Task: estimate the r²SCAN+SOC result for TlGeVBr6 (P312, No. 149).
Answer: magnetic anisotropy constant -0.20 MJ/m³ and magnetic anisotropy energy -0.37 meV per magnetic atom

Q: What does r²SCAN+SOC give for NbCo2Ni (R-3m, No. 166)?
A: The magnetic anisotropy constant is 0.18 MJ/m³, the magnetic anisotropy energy is 0.026 meV per magnetic atom, the magnetic anisotropy field is 1.8 T, the magnetic hardness parameter is 1.93 and the bound on the energy product is 12 kJ/m³.

Task: estimate the r²SCAN+SOC result for Sc2CoGaC (P4/mmm, No. 123).
Answer: magnetic anisotropy constant 0.33 MJ/m³ and magnetic anisotropy energy 0.15 meV per magnetic atom

Task: estimate the r²SCAN+SOC result for V5NiPd4 (P4/mmm, No. 123).
Answer: magnetic anisotropy constant -0.061 MJ/m³ and magnetic anisotropy energy -0.010 meV per magnetic atom

Task: estimate the r²SCAN+SOC result for Mn4Ni5Zn (P4/mmm, No. 123).
Answer: magnetic anisotropy constant -0.034 MJ/m³ and magnetic anisotropy energy -0.0029 meV per magnetic atom

Q: What does r²SCAN+SOC give for RbBaMoF6 (P-31c, No. 163)?
A: The magnetic anisotropy constant is 0.91 MJ/m³, the magnetic anisotropy energy is 0.98 meV per magnetic atom, the magnetic anisotropy field is 11 T, the magnetic hardness parameter is 5.25 and the bound on the energy product is 8 kJ/m³.

Q: What does r²SCAN+SOC give for RhCu (R-3m, No. 166)?
A: The magnetic anisotropy constant is -8.16 MJ/m³ and the magnetic anisotropy energy is -1.3 meV per magnetic atom.

Task: estimate the r²SCAN+SOC result for Fe2Ni3Ga (P-3m1, No. 164).
Answer: magnetic anisotropy constant 0.17 MJ/m³, magnetic anisotropy energy 0.024 meV per magnetic atom, magnetic anisotropy field 0.33 T, magnetic hardness parameter 0.37 and bound on the energy product 245 kJ/m³

Q: What does r²SCAN+SOC give for FeNiPd (I4mm, No. 107)?
A: The magnetic anisotropy constant is -0.93 MJ/m³ and the magnetic anisotropy energy is -0.11 meV per magnetic atom.

Q: What does r²SCAN+SOC give for WMoMn2P4 (P-6m2)?
A: The magnetic anisotropy constant is 2.77 MJ/m³ and the magnetic anisotropy energy is 0.97 meV per magnetic atom.

Q: What does r²SCAN+SOC give for Fe3Co4Al (P4/mmm, No. 123)?
A: The magnetic anisotropy constant is -0.12 MJ/m³ and the magnetic anisotropy energy is -0.010 meV per magnetic atom.

Q: What does r²SCAN+SOC give for Y2MnRh3 (R-3m, No. 166)?
A: The magnetic anisotropy constant is 0.27 MJ/m³ and the magnetic anisotropy energy is 0.18 meV per magnetic atom.

Q: What does r²SCAN+SOC give for Co5Ni2Pt (Pmmn, No. 59)?
A: The magnetic anisotropy constant is 0.19 MJ/m³, the magnetic anisotropy energy is 0.015 meV per magnetic atom, the magnetic anisotropy field is 0.33 T, the magnetic hardness parameter is 0.34 and the bound on the energy product is 289 kJ/m³.

Task: estimate the r²SCAN+SOC result for V2RuIr (Immm, No. 71).
Answer: magnetic anisotropy constant 0.42 MJ/m³

Task: estimate the r²SCAN+SOC result for Li4PdCrO6 (C2).
Answer: magnetic anisotropy constant 0.22 MJ/m³, magnetic anisotropy energy 0.14 meV per magnetic atom, magnetic anisotropy field 2.5 T, magnetic hardness parameter 2.36 and bound on the energy product 10 kJ/m³

Task: estimate the r²SCAN+SOC result for Mn3Pt12Al (P4/mmm, No. 123).
Answer: magnetic anisotropy constant 0.078 MJ/m³ and magnetic anisotropy energy 0.039 meV per magnetic atom

Q: What does r²SCAN+SOC give for FeZn2Al (I4/mmm, No. 139)?
A: The magnetic anisotropy constant is 0.27 MJ/m³ and the magnetic anisotropy energy is 0.089 meV per magnetic atom.

Task: estimate the r²SCAN+SOC result for Cr2CoC (Pnma, No. 62).
Answer: magnetic anisotropy constant 0.63 MJ/m³ and magnetic anisotropy energy 0.078 meV per magnetic atom

Task: estimate the r²SCAN+SOC result for La2Ni16In (R3m, No. 160).
Answer: magnetic anisotropy constant 0.43 MJ/m³, magnetic anisotropy energy 0.042 meV per magnetic atom, magnetic anisotropy field 3.7 T, magnetic hardness parameter 2.52 and bound on the energy product 17 kJ/m³

Task: estimate the r²SCAN+SOC result for SnNbMoO6 (P42nm).
Answer: magnetic anisotropy constant -0.78 MJ/m³ and magnetic anisotropy energy -0.53 meV per magnetic atom

Task: estimate the r²SCAN+SOC result for Fe2Pd5Pt (Pbam, No. 55).
Answer: magnetic anisotropy constant 0.078 MJ/m³, magnetic anisotropy energy 0.028 meV per magnetic atom, magnetic anisotropy field 0.21 T, magnetic hardness parameter 0.34 and bound on the energy product 119 kJ/m³

Q: What does r²SCAN+SOC give for CoPt3 (P4/mmm, No. 123)?
A: The magnetic anisotropy constant is 4.34 MJ/m³, the magnetic anisotropy energy is 1.6 meV per magnetic atom, the magnetic anisotropy field is 18 T, the magnetic hardness parameter is 3.78 and the bound on the energy product is 76 kJ/m³.
When Co0.25Pt0.75 (alloy, disordered fcc, Fm-3m) is measured, the magnetic anisotropy constant is 0.25 MJ/m³ (perpendicular anisotropy energy, (111)-textured 200 Å-class film grown at 200 °C on Pt underlayer).

Task: estimate the r²SCAN+SOC result for Ti5VCo4 (P4/mmm, No. 123).
Answer: magnetic anisotropy constant -0.12 MJ/m³ and magnetic anisotropy energy -0.020 meV per magnetic atom

Q: What does r²SCAN+SOC give for Na2MnCl4 (Pbam, No. 55)?
A: The magnetic anisotropy constant is 0.050 MJ/m³ and the magnetic anisotropy energy is 0.049 meV per magnetic atom.